We ran r2SCAN on In2Ga2PSb3 [P3m1] (-2.4% biaxial strain in the (0001) plane) and found that its strain perpendicular to the (0001) plane is 1.107 %.
When 4Hb-TaS2 (+1.5% isotropic strain within the (0001) plane) is calculated with r2SCAN+D3(BJ), the strain perpendicular to the (0001) plane is -0.597 %.
We ran HSE06+D3 on ordered In0.75Ga0.25Te0.5Se0.5 [R3m, No. 160] (+2.4% isotropic strain within the (0001) plane) and found that its strain perpendicular to the (0001) plane is -2.256 %.
When Bi2 Fe1 O6 Ti1 [R-3, No. 148] (+1.5% isotropic strain within the (0001) plane) is calculated with r2SCAN, the strain perpendicular to the (0001) plane is -0.789 %.